Calculated properties

Crystal  Space group  Functional  Result
trigonal K3At2Cl  P-3m1  r2SCAN+rVV10  distance to the next valence band 0.00 eV
hexagonal SmCrGe3  P6_3/mmc  DFT (r2SCAN)  formation energy -0.43 eV per atom
K3Ag  Fm-3m  DFT (r2SCAN)  mean Bader charge (K) 0.57 e; mean Bader charge (Ag) -1.71 e
orthorhombic SrB2O4  Pbcn  DFT (r2SCAN)  shear modulus 39.1 GPa; Young's modulus 100 GPa; Poisson ratio 0.28; density 3.34 g/cm³; hydrostatic bulk modulus 61.5 GPa; universal anisotropy index 3.3
cubic Ni6Zn2B  Fm-3m  DFT (r2SCAN)  magnetic moment 0.05 μB per atom
tetragonal MnTiSnO6  P4_2nm  r2SCAN+U  hole mass (in the ab plane) 1.6 m_e; hole mass (along c) 1.9 m_e
tetragonal SrAu2Sn2  P4/nmm  DFT (r2SCAN)  electrons per atom (filled shells, Au 5d) 9.7; band centre from the Fermi level (filled shells, Au 5d) -4.98 eV; electrons per atom (filled shells, Sn 5s) 1.6; band centre from the Fermi level (filled shells, Sn 5s) -7.40 eV; electrons per atom (filled shells, Sn 5p) 3.1; band centre from the Fermi level (filled shells, Sn 5p) -3.03 eV
Na3SmDy2Se6  C2/m  r2SCAN+rVV10  electron effective mass 0.49 electron masses
monoclinic IrP4  P2_1/c  DFT (r2SCAN)  absorption of a small sphere in water (400 to 700 nm) 6.5 μm²/μm³; absorption of a small sphere in water (700 to 1350 nm) 6.9 μm²/μm³
Rb5GaI6  C2/m  r2SCAN+rVV10  band centre from the valence band top (filled shells, I 5p) -1.12 eV
C12H12Cl2CuN8O8  C2/m  r2SCAN+rVV10  field gradient Vzz (Cu) -5.46 ×10²¹ V/m²; field gradient's asymmetry (Cu) 0.00; quadrupole coupling size (Cu) 29.1 MHz; highest NQR line (Cu) 14.5 MHz; field gradient Vzz (Cl) 1.18 ×10²¹ V/m²; field gradient's asymmetry (Cl) 0.32
tetragonal ZrNi5Sb  P4/mmm  DFT (r2SCAN)  nearest neighbours (Ni–Sb) 2.55 Å; nearest neighbours (Ni–Ni) 2.62 Å; nearest neighbours (Zr–Ni) 2.62 Å
AuSn5Te4  I4/mmm  r2SCAN+rVV10  mean Bader charge (Au) -0.76 e; mean Bader charge (Sn) 0.67 e; mean Bader charge (Te) -0.64 e
trigonal Rb3SrMn2F9  P-3m1  r2SCAN+U  magnetic moment 0.00 μB per atom
tetragonal ordered Pd3In0.75Ga0.25  P4/mmm  DFT (r2SCAN)  unscreened plasma energy of free electrons 4.68 eV; least unscreened plasma energy over polarisations 4.26 eV; plasmonic quality −ε1/ε2 at 633 nm 0.38; sunlight absorbed by an opaque piece 37 %; daylight through a 10 nm film 19 %; width of hyperbolic range 0.00 eV
CsRb2Ca2Cl7  I4/mmm  r2SCAN+rVV10  mean Bader charge (Cs) 0.88 e; mean Bader charge (Rb) 0.88 e; mean Bader charge (Ca) 1.58 e; mean Bader charge (Cl) -0.83 e